Simulation summary

1. Al2NiHf6 (P-62m): r²SCAN magnetic moment 0.0 μB/atom
2. hexavanadium tridecaoxide (V6O13) (P-1): HSE formation energy per atom -2.5 eV/atom; vs observed: V6O13 (C2/m): formation enthalpy -1062 kcal/mol (298 K)